When a (11-20)-oriented SrNiAl2 surface (R3m, no. 160) (4.2 Å thick film) is calculated with PET-OMat-S (machine-learned potential), the surface energy is 0.91 J m-2.
We ran GGA-PBEsol on the (100) surface of ScHfIr2 (I4/mmm) (8.8 Å film) and found that its surface energy is 1.98 J m-2.
When a (110)-oriented Hf5Mn4Ga surface (P4/mmm, no. 123) (4.5 Å thick film) is calculated with MACE-MPA-0 (machine-learned potential), the surface energy is 1.72 J m-2.
When the (100) surface of SmCuSb2 (P4/nmm) (4.3 Å film) is calculated with PBEsol+SOC, the surface energy is 0.75 J m-2.
We ran HSE on a (0001)-oriented NbNi3 surface (R-3m, no. 166) (12.8 Å thick film) (remark: doubtful: it includes the strain energy of another functional's geometry) and found that its surface energy is 2.29 J m-2.
We ran r²SCAN+rVV10 on a (010)-oriented K2BC3N3 surface (Fdd2, no. 43) (13.3 Å thick film) and found that its surface energy is 0.30 J m-2.
When the (0001) surface of Ag6Al (R-3) (4.7 Å film) is calculated with r²SCAN+SOC (remark: doubtful: it includes the strain energy of another functional's geometry), the surface energy is 0.90 J m-2.
We ran WC on the (11-20) surface of LiMgH3 (R-3) (5.0 Å film) (remark: doubtful: it includes the strain energy of another functional's geometry) and found that its surface energy is 0.61 J m-2.
When a (110)-oriented IrCoGe2 surface (P4/mmm, no. 123) (4.1 Å thick film) is calculated with GGA-PBEsol, the surface energy is 1.08 J m-2.
We ran optPBE-vdW on a (10-10)-oriented RbNiBr3 surface (P63/mmc, no. 194) (6.3 Å thick film) (remark: not the ground state; doubtful: it includes the strain energy of another functional's geometry) and found that its surface energy is 0.21 J m-2.
When a (010)-oriented Y6RuRh5 surface (Cmmm, no. 65) (14.3 Å thick film) is calculated with r²SCAN+SOC (remark: doubtful: it includes the strain energy of another functional's geometry), the surface energy is 1.45 J m-2.
When a (110)-oriented Li4IrO5 surface (I4/m, no. 87) (9.4 Å thick film) is calculated with r²SCAN, the surface energy is 0.59 J m-2.
We ran HSE on a (10-10)-oriented Y3NiSn5 surface (P-62m, no. 189) (6.6 Å thick film) (remark: doubtful: it includes the strain energy of another functional's geometry) and found that its surface energy is 0.57 J m-2.
When a (110)-oriented BaPdCuGa2 surface (P4/nmm, no. 129) (10.9 Å thick film) is calculated with HSE (remark: doubtful: it includes the strain energy of another functional's geometry), the surface energy is 0.78 J m-2.
We ran HSE on a (010)-oriented NbVMo2B4 surface (Amm2, no. 38) (7.9 Å thick film) (remark: doubtful: it includes the strain energy of another functional's geometry) and found that its surface energy is 4.32 J m-2.
We ran HSEsol on a (100)-oriented Sc2PdCu2 surface (P4/mbm, no. 127) (13.7 Å thick film) (remark: doubtful: it includes the strain energy of another functional's geometry) and found that its surface energy is 1.35 J m-2.
When the (010) surface of InBNP (Cm) (7.5 Å film) is calculated with GGA-PBEsol (remark: doubtful: the cells may differ in a second way, such as a distortion that only some of them made, so their differences needn't come from the stated change), the surface energy is -0.03 J m-2.
When a (100)-oriented BaAl2S4 surface (I422, no. 97) (3.8 Å thick film) is calculated with BEEF-vdW (remark: doubtful: it includes the strain energy of another functional's geometry), the surface energy is 0.30 J m-2.
When the (111) surface of L12 AgCu3 (Pm-3m) (6.4 Å film) is calculated with GGA-PBEsol, the surface energy is 1.42 J m-2.
We ran GGA-PBEsol on a (100)-oriented ordered InP0.6As0.4 surface (C2, no. 5) (18.8 Å thick film) and found that its surface energy is 0.85 J m-2.
When a (001)-oriented SrAg2GeS4 surface (I222, no. 23) (7.6 Å thick film) is calculated with optB88-vdW (remark: doubtful: it includes the strain energy of another functional's geometry), the surface energy is 0.49 J m-2.
When a (100)-oriented CoNi4Si10 surface (I4/m, no. 87) (8.5 Å thick film) is calculated with r²SCAN, the surface energy is 1.78 J m-2.
We ran GGA-PBEsol on a (100)-oriented ordered Si1.5Ge0.5C surface (Pmn21, no. 31) (4.7 Å thick film) and found that its surface energy is 1.99 J m-2.
We ran GGA-PBEsol on a (11-20)-oriented TiTaW surface (P3m1, no. 156) (6.8 Å thick film) and found that its surface energy is 2.68 J m-2.